Simulation summary

Task: estimate the HSE06 result for a neutral H interstitial in cubic BaPdSn (space group P213, no. 198) (periodic cell with 24 atoms).
Answer: electronic DOS in a window of about ±0.4 eV centered on the Fermi energy 0.321 states/eV per atom

Q: What does r²SCAN+D3(BJ)+SOC give for a neutral Se antisite on the As site in rhombohedral Sc8As3Te3Se (space group R-3m, no. 166) (periodic cell with 30 atoms)?
A: The electronic DOS in a window of about ±0.4 eV centered on the Fermi energy is 0.542 states/eV per atom.

Q: What does r²SCAN+SOC give for a neutral Ir vacancy (next to 6 Ir and 6 Ru) in Ru4Ir5 (space group I4/mmm) (27-atom cell)?
A: The electronic DOS in a window of about ±0.4 eV centered on the Fermi energy is 0.954 states/eV per atom.

Task: estimate the HSEsol result for orthorhombic PdPt3Ge2 (space group Pmc21, no. 26).
Answer: electronic DOS in a window of about ±0.4 eV centered on the Fermi energy 0.147 states/eV per atom